DFT results

According to HSE06, intermetallic MnFe2Pt (I4/mmm, #139) (remark: not the ground state) has an energy of formation of -0.27 eV per atom.